Computed values

1. gas-phase reaction SiMe2(OMe)2 + H2O → SiMe(OH)(OMe)2 + CH4: PBE0-D3(BJ) enthalpy of reaction at 298 K -105.7 kJ/mol, entropy of reaction at 298 K and 1 bar -4 J/(mol K)